First-principles data

Q: What does r2SCAN+D3(BJ) give for cubic silicon tetrabromide (SiBr$_4$) (space group #217) (under 0.5 GPa pressure)?
A: The conduction-band effective mass is 1.11 m_e.

Q: What does TASK give for trigonal W$_2$CrS$_4$Se$_2$ (space group #156)?
A: The conduction-band effective mass is 1.48 m_e.